When rhombohedral AgRb₄H₅ (R3̄m, #166) is calculated with vdW-DF2 (remark: doubtful: it includes the strain energy of another functional's geometry), the formation energy is -0.09 eV/atom. When C16H22Se8 (P-1) is calculated with HSE06+D3(BJ), the formation energy is 0.09 eV/atom. We ran PET-OMAD-S (machine-learned potential) on trigonal Y₄AgLi₃Se₈ (P3̄m1, #164) and found that its formation energy is -1.57 eV/atom. We ran r2SCAN+rVV10 on orthorhombic Ni₇Ti₂ (Fmmm, #69) and found that its formation energy is -0.30 eV/atom.